Simulation summary

| crystal | symmetry | case | theory | remark | magnetic moment per atom [μB/atom] |
|---|---|---|---|---|---|
| La₂ScFeO₆ | P6̄m2, no. 187 | - | PBE | not the ground state | 0.43 |
| Fe3IrPtNi | P4mm | - | LDA | not the ground state | 1.71 |
| Ge2V2Te5 | P-3m1 | - | LDA | - | 0.45 |
| MoVS2Se2 | P3m1 | - | r2SCAN+rVV10 | - | 0.16 |
| IrCo2NiAl4 | Pmm2 | - | PBE | - | 0.08 |
| HfTiN₂ | P6̄m2, no. 187 | -3% equibiaxial strain in (101̄0) | PBE | - | 0.11 |
| V₄SeTe₇ | P3m1, no. 156 | keeping the Mo₄SeTe₇ lattice | LDA | - | 0.16 |
| Fe₃Co₂ | I4/mmm, no. 139 | - | PBE | - | 2.29 |